Calculated properties

Pb2EuS3 (P-3m1) | r2SCAN+rVV10 | minimum europium–sulfur bond distance d_min: 2.92 Å | minimum lead–sulfur bond distance d_min: 2.97 Å